DFT results

GGA-PBEsol gives Ga substituting for Cd in Cu2CdSiS2Se2 (space group C2) (1 in 4) (remark: doubtful) a net spin magnetic moment per cell of 0.102 Bohr magnetons and a largest on-site spin moment of 0.021 Bohr magnetons.